{"compound": "AlMg4Zn2", "space_group": "R-3m", "method": "r2SCAN meta-GGA", "average volume of magnesium atoms by Bader partitioning [Å^3]": 7.9, "average volume of zinc atoms by Bader partitioning [Å^3]": 37.7, "average volume of aluminum atoms by Bader partitioning [Å^3]": 29.3}
{"compound": "chalcopyrite CGSe", "space_group": "I-42d", "method": "r2SCAN meta-GGA", "bulk-to-shear modulus ratio": 2.16, "longitudinal wave speed cL [km/s]": 4.51, "transverse elastic wave velocity vt [km/s]": 2.41, "average acoustic velocity [km/s]": 2.69, "characteristic Debye temperature Θ [K]": 287, "minimum lattice thermal conductivity [W/(m·K)]": 0.67, "experiment": "Debye temperature = 275 K (chalcopyrite)"}
{"compound": "GaSn4", "space_group": "C2/m", "method": "r2SCAN meta-GGA", "Sn 5p electron count per atom (filled states)": 2.3, "EF-referenced center of mass of the occupied Sn 5p partial DOS [eV]": -3.28}
{"compound": "vanadium(IV) sulfide", "space_group": "R-3m", "method": "r²SCAN+rVV10", "imaginary part of the dielectric constant due to interband transitions at 3 eV": 5.5, "imaginary part of the dielectric constant due to interband transitions at 5 eV": 10}